Calculated properties

MoY3O6 [R-3, rhombohedral]; HSE06 (remark: doubtful: the run may have ended in a false, metastable or unconverged electronic or spin state); calculated band gap Eg: 1.0 eV
Bi2O2Te [I4/mmm, tetragonal], +0.8% (001) biaxial strain; r2SCAN (remark: doubtful: the gap is so narrow that the bands may be crossed or inverted); calculated band gap Eg: 0.1 eV
AuCa2O2Br [R-3m, rhombohedral], under biaxial strain of -4.5% in the (0001) plane, other dimensions fixed; r2SCAN; low-frequency dielectric constant: 8
SnY2C [R-3m, rhombohedral]; HSE06; density of states within about 0.2 eV of the Fermi energy: 0.233 states/eV per atom; mean Fermi velocity ⟨vF⟩: 7.780 10⁵ m/s
Zn2Zr3Hf [P4mm, tetragonal]; r2SCAN; average volume per atom: 20 Å^3/atom
RhTeS2 [C2/m, monoclinic]; HISS; density of states within about 0.2 eV of the Fermi energy: 0.234 states/eV per atom; mean Fermi velocity ⟨vF⟩: 7.543 10⁵ m/s; GH: 15.24 GPa; VRH-averaged elastic modulus E: 43.63 GPa; Poisson's ratio νH in the Hill approximation: 0.431; polycrystalline longitudinal sound velocity: 4.627 km s⁻¹
Rh3Zn [I4/mmm, tetragonal]; optB88-vdW; density of states within about 0.2 eV of the Fermi energy: 0.764 states/eV per atom; mean Fermi velocity ⟨vF⟩: 3.240 10⁵ m/s
ReKCl6 [R-3, rhombohedral]; PBEsol; single-crystal elastic constant C13: 9.99 GPa; single-crystal elastic constant C33: 28.08 GPa; single-crystal elastic constant C44: 7.92 GPa; maximum spin magnetic moment on a single atom: 1.254 μB; Poisson's ratio νH in the Hill approximation: 0.319; polycrystalline longitudinal sound velocity: 2.242 km s⁻¹
Ga3InP3Sb [Pm, monoclinic]; PBEsol; bulk elastic modulus: 68 GPa
ScHfN2 [P4/mmm]; RPA@r²SCAN; ΔEf: -2.0 eV atom⁻¹
Ag3Sc2 [I4/mmm, tetragonal]; GAM; lowest optical phonon frequency at Γ (imaginary shown as negative): 93.94 cm^-1
Pt3La2Si [Pmm2, orthorhombic]; r2SCAN; lowest optical phonon frequency at Γ (imaginary shown as negative): 55.21 cm^-1
SnAg2CdTe4 [I-42m, tetragonal]; MACE-MPA-0 (machine-learned potential); ΔEf: -0.3 eV atom⁻¹
Ga2Na2O2SSe [Pm, monoclinic], under biaxial strain of +2% in the (001) plane, other dimensions fixed; r2SCAN; average distance from each atom to its closest neighbor: 2.112 Å; minimum first-shell coordination distance d_min of Na: 2.369 Å; d_max from Na to its first coordination shell: 2.405 Å
MgZnPbSnS4 [P2/m], +2.4% uniaxial strain along [010]; r2SCAN (remark: without LO-TO splitting); maximum zone-center phonon frequency (no LO-TO splitting): 266 cm^-1
half-Heusler SnCoTa; PBEsol (remark: without LO-TO splitting); maximum zone-center phonon frequency (no LO-TO splitting): 263 cm^-1
YAl3Hf2N4 [Cm]; r²SCAN+D3(BJ); density of states within about 0.4 eV of the Fermi energy: 0.294 states/eV per atom; maximum phonon frequency at Γ (simulation cell): 604.8 cm^-1
InMg [P4/mmm]; PBEsol+SOC (remark: doubtful); mean Fermi velocity ⟨vF⟩: 12.55 10⁵ m/s
Pt2CuAl3 [P4/mmm]; r²SCAN+SOC; density of states within about 0.4 eV of the Fermi energy: 0.271 states/eV per atom
AgPt4Pd4 [I4/mmm, tetragonal]; r²SCAN+SOC (remark: doubtful: it includes the strain energy of another functional's geometry); energy relative to the composition-weighted average of Pt8Ag and Pd8Ag in their I4/mmm forms: -32.66 meV per atom
Ti2NP [R3m, rhombohedral]; PBEsol; single-crystal elastic constant C33: 414.1 GPa; single-crystal elastic constant C44: 180.8 GPa; Drude plasma energy ħω_p averaged over directions: 2.006 eV; basal-plane Drude plasma energy ħω_p: 2.045 eV; intraband plasma energy for polarisation parallel to the c axis: 1.928 eV; product of resistivity and electron mean free path, averaged over directions: 53.06 10⁻¹⁶ Ω m²
w-BN [P63mc], +3.38% shear strain between [1-100] and [11-20]; non-SCC DFTB (tight binding); lowest optical phonon frequency at Γ (imaginary shown as negative): 461.1 cm^-1
Hg3ZnS3Se [R3m, rhombohedral]; PBEsol; average volume per atom: 25 Å^3/atom
RuNiMo [P-6m2, hexagonal], with the lattice vectors of MoNiCu; r2SCAN; density of states within about 0.2 eV of the Fermi energy: 1.214 states/eV per atom; mean Fermi velocity ⟨vF⟩: 3.365 10⁵ m/s; DOS spin polarization near EF: 7.17 %; maximum spin magnetic moment on a single atom: 0.477 μB